DFT results

## ZrPtSi₂ [Pmn2₁, orthorhombic], lattice parameters set to ZrNiSi₂ values
PBE results
average nearest-neighbor distance: 2.509 Å
average of the 7 shortest interatomic distances from the Pt site: 2.520 Å

## La2NP [R-3m], +1% biaxial strain in the (0001) plane
r2SCAN results
volume per atom: 23 Å³/atom

## Y₄Bi₃Sb [Pm3̄m, cubic]
MACE-MPA-0 (machine-learned potential) results
volume per atom: 31 Å³/atom

## Hf2ZrVO8 [Pmm2]
PBE+U results
maximum local spin moment: 1.074 μB

## wurtzite indium(III) phosphide
PBE+D3(BJ) results
elastic modulus C33: 127.7 GPa
elastic modulus C44: 25.52 GPa
VRH Poisson's ratio: 0.292
empirically estimated Vickers hardness: 4.681 GPa
longitudinal sound speed in the polycrystalline material: 4.727 km/s
shear sound speed (polycrystalline): 2.563 km/s
experimental value: InP (F-43m): microindentation hardness 4.1 GPa, transverse speed of sound 3.1 km/s; InP (zincblende, F-43m): Poisson's ratio 0.369 (single crystal, 300 K, stress and transverse strain within {111} plane, from measured elastic constants, ultrasonic wave velocities), longitudinal speed of sound 5.13 km/s (300 K)

## TaMoTe4, sheet, +2% biaxial strain in its plane
PBE results
electronic density of states near the Fermi level (within about 0.2 eV): 0.750 states/eV per atom
E(ε) − E(0): 5.800 meV atom⁻¹
average in-plane stress σ2D (+ tensile, − compressive): 1.336 N/m

## MgH₂SO₅ [C2/c, monoclinic]
PBEsol results
formation energy from the elements: -1.8 eV/atom
experimental value: formation enthalpy -1610 kJ/mol, or -1.854 eV/atom (monoclinic, 298 K)

## InB₃As₄ [P4̄3m, cubic]
MS2 results
volume per atom: 17 Å³/atom

## Ba₂TiOF₆ [Cc, monoclinic], +3% [010] uniaxial strain, lateral dimensions fixed
PBEsol results
average nearest-neighbor distance: 2.172 Å
shortest center-to-vertex distance in the Ti coordination polyhedron: 1.745 Å
longest center-to-vertex distance in the Ti coordination polyhedron: 2.048 Å

## Ge2CO6 [C2], +1.5% shear strain between [010] and [100]
PBEsol results
mh* (harmonic average over directions): 3.599 m_e
E(ε) − E(0): 0.264 meV atom⁻¹
σ_shear: 0.510 GPa

## YFeNi4Se8 [F-43m], at 4.5 GPa
PBE results
magnetic moment per atom: 0.0 μ_B/atom

## W₂GeSi₃ [Amm2, orthorhombic], biaxially strained by -3% in the (100) plane
r2SCAN results
remark: doubtful
electronic density of states near the Fermi level (within about 0.2 eV): 0.073 states/eV per atom

## Cd3HgTe4 [Pm]
PBE results
unit cell dimension a: 7.680 Å
cell length b: 4.688 Å
c: 8.096 Å
density ρ: 5.971 g/cm3
average nearest-neighbor distance: 2.867 Å
∠(a, c) of the conventional cell: 90.01 deg

## Na₂WMn₃O₈ [C2/c, monoclinic]
r2SCAN results
maximum local spin moment: 4.480 μB

## TiSi₂O₆ [C222, orthorhombic], biaxially strained by -2.25% in the (100) plane
RPBE+U results
electron effective mass m*: 3.11 m_e

## CsRbHfI₆ [F4̄3m, cubic]
PBEsol results
remark: without LO-TO splitting
top zone-centre optical mode: 152 1/cm